RPBE on rescaled r2SCAN geometries run on TaB2 in P6/mmm, migration of the F interstitial (remark: not checked against measurements; the real crystal is probably full of vacancies, unlike this ideal one) finished: diffusion barrier in the (001) plane without zero-point correction = 0.34 eV, E_m in the (001) plane (incl. r2SCAN ZPE) = 0.32 eV